r2SCAN meta-GGA predicts that the (001) surface of ZrCo2Si2 (I4/mmm) (no spin) has an E_surf of 2.18 J/m2.
r2SCAN meta-GGA predicts that the Hf3ZnN(310) surface (Pm-3m) has an E_surf of 2.01 J/m2.
r2SCAN meta-GGA gives the Er2RuIr(111) surface (Fm-3m) an E_surf of 1.95 J/m2.
r2SCAN meta-GGA predicts that the LaYScAlO6(1-12) surface (P-1) has an E_surf of 1.41 J/m2.
r2SCAN meta-GGA gives the ZnCr4Se3S(2-1-12) surface (P-31m) an E_surf of 0.48 J/m2.
r2SCAN meta-GGA gives the NbW9(11-23) surface (R-3m) an E_surf of 3.78 J/m2.
r2SCAN meta-GGA predicts that the Rb3LuNb2O8(0001) surface (P-3m1) has an E_surf of 0.39 J/m2.
r2SCAN meta-GGA predicts that the Ti3TaN(100) surface (Pm-3m) has an E_surf of 2.04 J/m2.